With PBE0-D3(BJ) on r2SCAN+rVV10 geometries, we obtain for the reaction Ga-O + HF → Ga-F + H-O of one molecule with one Ga-O bond in amorphous InGaZnO4 (at one 1.84 Å bond picked as typical, with the attacked Ga bonded to 4 O, and the leaving O to 2 Ga and 2 In at angles of 104°, 121° and 135° to the bond) (remark: a learned potential made the glass) a calculated E$_g$(Γ) before the molecule arrives of 3.34 eV.
Calculations on the reaction Si-N + NH3 → Si-NH2 + H-N of one molecule with one Si-N bond in non-crystalline Si$_3$N$_4$ (one typical bond, r = 1.74 Å, θ(Si–N–Si) = 118°/124° to it, nearest neighbors of attacked Si: 4 N, of leaving N: 3 Si) with PBE0-D3(BJ) on r2SCAN+rVV10 geometries (remark: a learned potential made the glass; the attacked bond doesn't fully break) yield a calculated supercell band gap at Γ in the product state of 4.56 eV.
With r2SCAN+rVV10, we obtain for the reaction Si-N + HF → Si-F + H-N of one molecule with one Si-N bond in a-SiCN:H with 39 at.% H (modeled as Si$_{36}$N$_{22}$C$_{28}$H$_{54}$) (one representative bond, length 1.77 Å, reacting Si center with 1 N and 3 C neighbors, departing N with 3 Si at 113° and 119° relative to the bond) (remark: the glass is a bond-switching model) a calculated E$_g$(Γ) before the molecule arrives of 3.94 eV, a calculated HOMO–LUMO gap of the reactant-complex cell at Γ of 3.98 eV and a calculated supercell band gap at Γ in the product state of 3.89 eV.
With r2SCAN+rVV10, we obtain for the reaction Si-OH + H2 → Si-H + H2O of one molecule with one Si-OH bond in SiO$_2$ (amorphous, Si:OH = 6:1, model formula Si$_{36}$O$_{75}$H$_6$) (at a 1.62 Å scissile bond chosen as representative, where the attacked silicon has 4 O ligands and the leaving oxygen binds 1 H and 1 Si at 124° to the bond) (remark: the glass is a bond-switching model) a calculated E$_g$(Γ) before the molecule arrives of 6.28 eV, a calculated HOMO–LUMO gap of the reactant-complex cell at Γ of 6.16 eV, a calculated E$_{LUMO}$ − E$_{HOMO}$ at Γ for the TS cell of 5.71 eV and a calculated supercell band gap at Γ in the product state of 6.35 eV.
Calculations on the reaction Si-N + HF → Si-F + H-N of one molecule with one Si-N bond in hydrogenated amorphous silicon carbonitride (SiCN:H) with 21% H (modelled as Si46N32C26H28) (at one 1.73 Å bond picked as typical, with the attacked Si bonded to 2 N and 2 C, and the leaving N to 3 Si at angles of 121° and 122° to the bond) with r2SCAN+rVV10 (remark: the glass is a bond-switching model; this glass's gap and easiest reactions may be those of defects) yield a calculated E$_g$(Γ) before the molecule arrives of 3.15 eV and a calculated HOMO–LUMO gap of the reactant-complex cell at Γ of 3.08 eV.
Calculations on the reaction Si-O + HF → Si-F + H-O of one molecule with one Si-O bond in Si$_{27}$C$_{18}$O$_{45}$H$_{54}$ supercell representing low-k OSG (SiCOH) with 2 terminal methyls per 3 Si (at a typical Si–O–Si linkage of 145°, breaking bond 1.63 Å, target Si bonded to 3 O and 1 C, leaving O to 2 Si) with PBE0-D3(BJ) on r2SCAN+rVV10 geometries (remark: the glass is a bond-switching model) yield a calculated E$_g$(Γ) before the molecule arrives of 7.91 eV, a calculated HOMO–LUMO gap of the reactant-complex cell at Γ of 7.95 eV, a calculated E$_{LUMO}$ − E$_{HOMO}$ at Γ for the TS cell of 7.72 eV and a calculated supercell band gap at Γ in the product state of 7.99 eV.
Calculations on the reaction Si-H + HCl → Si-Cl + H2 of one molecule with one Si-H bond in hydrogenated amorphous silicon carbide (a-SiC:H, 42 at.% H, Si$_{40}$C$_{44}$H$_{60}$ cell) (at one 1.49 Å bond picked for a low transition state and for a low product, with the attacked Si bonded to 1 H and 3 C, and the leaving H to 1 Si) with PBE0-D3(BJ) on r2SCAN+rVV10 geometries (remark: the glass is a bond-switching model) yield a calculated E$_g$(Γ) before the molecule arrives of 4.57 eV, a calculated HOMO–LUMO gap of the reactant-complex cell at Γ of 4.55 eV, a calculated E$_{LUMO}$ − E$_{HOMO}$ at Γ for the TS cell of 4.37 eV and a calculated supercell band gap at Γ in the product state of 4.56 eV.
Calculations on the reaction Si-O + H2O → Si-OH + H-O of one molecule with one Si-O bond in non-crystalline Hf$_2$Si$_2$O$_5$N$_2$ (at a typical Si–O–Si linkage of 171°, breaking bond 1.59 Å, target Si bonded to 3 O and 1 N, leaving O to 2 Si) with PBE0-D3(BJ) on r2SCAN+rVV10 geometries (remark: a learned potential made the glass) yield a calculated E$_g$(Γ) before the molecule arrives of 4.85 eV and a calculated HOMO–LUMO gap of the reactant-complex cell at Γ of 4.90 eV.
With PBE0-D3(BJ) on r2SCAN+rVV10 geometries, we obtain for the reaction B-O + HF → B-F + H-O of one molecule with one B-O bond in BSG dielectric containing four boron atoms per 15 silicon atoms (represented by Si$_{30}$B$_8$O$_{72}$) (for cleavage of one typical 1.36 Å bond between the B under attack (bound to 3 O) and the departing O (bound to 1 B and 1 Si, bond angle 125°)) (remark: the glass is a bond-switching model; the attacked bond doesn't fully break) a calculated E$_{LUMO}$ − E$_{HOMO}$ at Γ for the TS cell of 8.28 eV and a calculated supercell band gap at Γ in the product state of 8.08 eV.
With PBE0-D3(BJ) on r2SCAN+rVV10 geometries, we obtain for the reaction Si-O + H2O → Si-OH + H-O of one molecule with one Si-O bond in organosilicate glass (SiCOH) with CH2 as a quarter of its bridges (modelled as Si32C16O48H32) (at one 1.63 Å bond picked as typical, with the attacked Si bonded to 4 O, and the leaving O to 2 Si at an angle of 144° to the bond) (remark: the glass is a bond-switching model) a calculated E$_g$(Γ) before the molecule arrives of 7.01 eV, a calculated HOMO–LUMO gap of the reactant-complex cell at Γ of 7.03 eV, a calculated E$_{LUMO}$ − E$_{HOMO}$ at Γ for the TS cell of 6.93 eV and a calculated supercell band gap at Γ in the product state of 7.00 eV.
With PBE0-D3(BJ) on r2SCAN+rVV10 geometries, we obtain for the reaction Ta-O + H2O → Ta-OH + H-O of one molecule with one Ta-O bond in non-crystalline Ta$_2$O$_5$ (one bond selected for low E$_{product}$, r = 1.92 Å, θ(Ta–O–Ta) = 143°, nearest neighbors of attacked Ta: 6 O, of leaving O: 2 Ta) (remark: a learned potential made the glass) a calculated E$_g$(Γ) before the molecule arrives of 5.48 eV and a calculated HOMO–LUMO gap of the reactant-complex cell at Γ of 5.51 eV.
With PBE0-D3(BJ) on r2SCAN+rVV10 geometries, we obtain for the reaction Si-CH3 + HF → Si-F + CH4 of one molecule with one Si-CH3 bond in Si$_{30}$C$_{10}$O$_{55}$H$_{30}$ model of organosilicate glass (SiCOH) with a methyl-to-silicon ratio of 1:3 (scission of a representative 1.83 Å bond, with 3 O and 1 C around the attacked silicon and 3 H and 1 Si around the leaving carbon, whose other bonds lie 110°, 110° and 112° from it) (remark: the glass is a bond-switching model) a calculated E$_g$(Γ) before the molecule arrives of 7.95 eV, a calculated HOMO–LUMO gap of the reactant-complex cell at Γ of 8.00 eV, a calculated E$_{LUMO}$ − E$_{HOMO}$ at Γ for the TS cell of 7.97 eV and a calculated supercell band gap at Γ in the product state of 7.94 eV.
Calculations on the reaction Si-O + H2O → Si-OH + H-O of one molecule with one Si-O bond in amorphous SiO2 of ordinary density, built by bond switching (at one 1.61 Å bond picked as typical, with the attacked Si bonded to 4 O, and the leaving O to 2 Si at an angle of 166° to the bond) with PBE0-D3(BJ) on r2SCAN+rVV10 geometries (remark: the glass is a bond-switching model; the attacked bond doesn't fully break) yield a calculated supercell band gap at Γ in the product state of 8.06 eV.
With PBE0-D3(BJ) on r2SCAN+rVV10 geometries, we obtain for the reaction P-O + NH3 → P-NH2 + H-O of one molecule with one P-O bond in borophosphosilicate glass with three B and two P to 14 Si (modelled as Si28B6P4O75) (at one 1.57 Å bond picked as typical, with the attacked P bonded to 4 O, and the leaving O to 1 P and 1 Si at an angle of 138° to the bond) (remark: the glass is a bond-switching model) a calculated E$_g$(Γ) before the molecule arrives of 7.73 eV, a calculated HOMO–LUMO gap of the reactant-complex cell at Γ of 7.67 eV and a calculated supercell band gap at Γ in the product state of 7.33 eV.
With PBE0-D3(BJ) on r2SCAN+rVV10 geometries, we obtain for the reaction Si-H + H2O → Si-OH + H2 of one molecule with one Si-H bond in SiN:H (Si-rich, amorphous, H content 13 at.%, model Si$_{52}$N$_{56}$H$_{16}$) (at one 1.49 Å bond picked for a low transition state and for a low product, with the attacked Si bonded to 2 H and 2 N, and the leaving H to 1 Si) (remark: the glass is a bond-switching model) a calculated E$_g$(Γ) before the molecule arrives of 3.99 eV, a calculated HOMO–LUMO gap of the reactant-complex cell at Γ of 3.96 eV, a calculated E$_{LUMO}$ − E$_{HOMO}$ at Γ for the TS cell of 4.03 eV and a calculated supercell band gap at Γ in the product state of 3.99 eV.
Calculations on the reaction Si-O + HF → Si-F + H-O of one molecule with one Si-O bond in amorphous Si2N2O (at one 1.63 Å bond picked for a low transition state, with the attacked Si bonded to 3 O and 1 N, and the leaving O to 2 Si at an angle of 122° to the bond) with PBE0-D3(BJ) on r2SCAN+rVV10 geometries (remark: a learned potential made the glass) yield a calculated E$_g$(Γ) before the molecule arrives of 5.91 eV and a calculated HOMO–LUMO gap of the reactant-complex cell at Γ of 5.92 eV.
Calculations on the reaction Al-O + NH3 → Al-NH2 + H-O of one molecule with one Al-O bond in non-crystalline Zr$_2$Al$_2$O$_7$ (one representative site: d(Al–O) = 1.96 Å, attacked Al neighbors 5 O, leaving O neighbors 1 Al + 2 Zr, ∠Al–O–X = 102°, 139° from this bond) with PBE0-D3(BJ) on r2SCAN+rVV10 geometries (remark: a learned potential made the glass) yield a calculated E$_g$(Γ) before the molecule arrives of 5.81 eV and a calculated HOMO–LUMO gap of the reactant-complex cell at Γ of 5.75 eV.
With PBE0-D3(BJ) on r2SCAN+rVV10 geometries, we obtain for the reaction Si-O + HF → Si-F + H-O of one molecule with one Si-O bond in amorphous Si4O5N2 (at one 1.59 Å bond picked as typical, with the attacked Si bonded to 4 O, and the leaving O to 2 Si at an angle of 128° to the bond) (remark: a learned potential made the glass; the attacked bond doesn't fully break) a calculated supercell band gap at Γ in the product state of 6.76 eV.
Calculations on the reaction Al-N + HBr → Al-Br + H-N of one molecule with one Al-N bond in non-crystalline AlN (one bond selected for low TS and product energies, r = 1.84 Å, CN(attacked Al) = 4 N, CN(leaving N) = 3 Al, angles to the bond at the leaving atom 104° and 120°) with PBE0-D3(BJ) on r2SCAN+rVV10 geometries (remark: a learned potential made the glass; the molecule falls apart with no barrier; the attacked bond doesn't fully break) yield a calculated supercell band gap at Γ in the product state of 4.34 eV.
With PBE0-D3(BJ) on r2SCAN+rVV10 geometries, we obtain for the reaction La-O + NH3 → La-NH2 + H-O of one molecule with one La-O bond in non-crystalline LaAlO$_3$ (one representative site: d(La–O) = 2.59 Å, attacked La neighbors 7 O, leaving O neighbors 1 Al + 3 La, ∠La–O–X = 92°, 99°, 102° from this bond) (remark: a learned potential made the glass) a calculated E$_g$(Γ) before the molecule arrives of 6.04 eV, a calculated HOMO–LUMO gap of the reactant-complex cell at Γ of 6.14 eV and a calculated supercell band gap at Γ in the product state of 6.03 eV.
Calculations on the reaction Si-N + HF → Si-F + H-N of one molecule with one Si-N bond in a-SiN:H with 20 at.% H (Si$_{44}$N$_{62}$H$_{26}$ model) (one typical bond, r = 1.8 Å, θ(Si–N–Si) = 113°/140° to it, nearest neighbors of attacked Si: 4 N, of leaving N: 3 Si) with PBE0-D3(BJ) on r2SCAN+rVV10 geometries (remark: the glass is a bond-switching model; the attacked bond doesn't fully break; a higher saddle may lie on the way) yield a calculated E$_{LUMO}$ − E$_{HOMO}$ at Γ for the TS cell of 6.01 eV.
Calculations on the reaction Si-O + HF → Si-F + H-O of one molecule with one Si-O bond in Si$_{44}$O$_{66}$ model of amorphous SiOₓ with x = 1.5 (attack on Si bonded to 3 O and 1 Si at one representative 1.63 Å bond, leaving O bonded to 2 Si, 146° bond angle at that O) with PBE0-D3(BJ) on r2SCAN+rVV10 geometries (remark: the glass is a bond-switching model) yield a calculated E$_g$(Γ) before the molecule arrives of 4.65 eV, a calculated HOMO–LUMO gap of the reactant-complex cell at Γ of 4.60 eV, a calculated E$_{LUMO}$ − E$_{HOMO}$ at Γ for the TS cell of 4.47 eV and a calculated supercell band gap at Γ in the product state of 4.66 eV.
Calculations on the reaction Si-O + H2O → Si-OH + H-O of one molecule with one Si-O bond in amorphous HfSiO4 (at one 1.62 Å bond picked as typical, with the attacked Si bonded to 4 O, and the leaving O to 2 Si at an angle of 140° to the bond) with PBE0-D3(BJ) on r2SCAN+rVV10 geometries (remark: a learned potential made the glass; the highest of 2 saddles) yield a calculated E$_{LUMO}$ − E$_{HOMO}$ at Γ for the TS cell of 6.72 eV.
Calculations on the reaction Si-N + H2 → Si-H + H-N of one molecule with one Si-N bond in amorphous SiOCN with 11% H (modelled as Si40O40N18C10H14) (at one 1.77 Å bond picked as typical, with the attacked Si bonded to 1 O, 2 N and 1 C, and the leaving N to 3 Si at angles of 107° and 122° to the bond) with PBE0-D3(BJ) on r2SCAN+rVV10 geometries (remark: the glass is a bond-switching model; the attacked bond doesn't fully break) yield a calculated E$_{LUMO}$ − E$_{HOMO}$ at Γ for the TS cell of 6.20 eV and a calculated supercell band gap at Γ in the product state of 6.01 eV.
Calculations on the reaction Al-O + NH3 → Al-NH2 + H-O of one molecule with one Al-O bond in non-crystalline Al$_2$O$_3$ (one typical bond, r = 1.82 Å, θ(Al–O–Al) = 118°/132° to it, nearest neighbors of attacked Al: 5 O, of leaving O: 3 Al) with PBE0-D3(BJ) on r2SCAN+rVV10 geometries (remark: a learned potential made the glass) yield a calculated E$_g$(Γ) before the molecule arrives of 6.23 eV and a calculated HOMO–LUMO gap of the reactant-complex cell at Γ of 6.25 eV.
Calculations on the reaction Zr-O + HCl → Zr-Cl + H-O of one molecule with one Zr-O bond in amorphous ZrO2 (at one 1.94 Å bond picked for a low transition state and for a low product, with the attacked Zr bonded to 6 O, and the leaving O to 2 Zr at an angle of 150° to the bond) with PBE0-D3(BJ) on r2SCAN+rVV10 geometries (remark: a learned potential made the glass; the molecule falls apart with no barrier) yield a calculated supercell band gap at Γ in the product state of 5.95 eV.
With PBE0-D3(BJ) on r2SCAN+rVV10 geometries, we obtain for the reaction Al-O + H2O → Al-OH + H-O of one molecule with one Al-O bond in amorphous Al3O3N (at one 1.79 Å bond picked as typical, with the attacked Al bonded to 2 O and 2 N, and the leaving O to 3 Al at angles of 89° and 131° to the bond) (remark: a learned potential made the glass) a calculated E$_g$(Γ) before the molecule arrives of 5.47 eV and a calculated HOMO–LUMO gap of the reactant-complex cell at Γ of 5.38 eV.
Calculations on the reaction Si-O + HF → Si-F + H-O of one molecule with one Si-O bond in non-crystalline Al$_2$SiO$_5$ (for one 1.72 Å Si–O bond chosen for a low-energy transition state, attacked Si bonded to 5 O, leaving O bonded to 1 Si and 2 Al at 98° and 132° to that bond) with PBE0-D3(BJ) on r2SCAN+rVV10 geometries (remark: a learned potential made the glass) yield a calculated E$_g$(Γ) before the molecule arrives of 6.47 eV.
With r2SCAN+rVV10, we obtain for the reaction Si-H + HF → Si-F + H2 of one molecule with one Si-H bond in a-Si:H with 10 at.% H (H$_{12}$Si$_{108}$ model) (at one 1.49 Å bond picked for a low transition state, with the attacked Si bonded to H at 1.49, H at 1.49, Si at 2.30 and Si at 2.30 Å, and the leaving H to Si at 1.49 Å, the 2nd of 2 such) (remark: a learned potential made the glass) a calculated E$_g$(Γ) before the molecule arrives of 1.25 eV, a calculated HOMO–LUMO gap of the reactant-complex cell at Γ of 1.25 eV and a calculated supercell band gap at Γ in the product state of 1.24 eV.
Calculations on the reaction Si-CH3 + H2 → Si-H + CH4 of one molecule with one Si-CH3 bond in low-k organosilicate glass (SiCOH) with a 1:1 CH3:Si ratio (Si$_{22}$C$_{22}$O$_{33}$H$_{66}$ supercell) (scission of a representative 1.85 Å bond, with 3 O and 1 C around the attacked silicon and 3 H and 1 Si around the leaving carbon, whose other bonds lie 110°, 111° and 112° from it) with PBE0-D3(BJ) on r2SCAN+rVV10 geometries (remark: the glass is a bond-switching model) yield a calculated E$_g$(Γ) before the molecule arrives of 7.66 eV, a calculated HOMO–LUMO gap of the reactant-complex cell at Γ of 7.73 eV, a calculated E$_{LUMO}$ − E$_{HOMO}$ at Γ for the TS cell of 6.62 eV and a calculated supercell band gap at Γ in the product state of 7.67 eV.
Calculations on the reaction Si-C + HF → Si-F + H-C of one molecule with one Si-C bond in amorphous SiBCN with 8% H (modelled as Si28B24N54C8H10) (at one 2.01 Å bond picked as typical, with the attacked Si bonded to 2 N and 2 C, and the leaving C to 4 Si at angles of 91°, 115° and 117° to the bond) with PBE0-D3(BJ) on r2SCAN+rVV10 geometries (remark: the glass is a bond-switching model; this glass's gap and easiest reactions may be those of defects; the molecule splits at another bond first) yield a calculated supercell band gap at Γ in the product state of 3.88 eV.